Simulation summary

r²SCAN predicts that Sc5Rh6Sn in Cmmm has an interband ε2 (3 eV) of 8.0 and an interband ε2 (5 eV) of 14.